Computed values

compound  system  method  remark  shortest P–O bond length [angstrom]  maximum P–O bond length [angstrom]  P-C bond distance [angstrom]  z coordinate relative to the highest non-hydrogen atom of the slab without adsorbate [angstrom]
amorphous SiO2 with a surface fluorine density of 4.1 nm⁻²  P atom (bonded to 3 O and C) of intact adsorbed BuPO3H2, adsorption density 0.69 nm⁻²  r2SCAN+rVV10  one small patch, and a learned potential made the glass; the surface is metastable, as it has a lower form  1.52  1.56  1.78  -1.5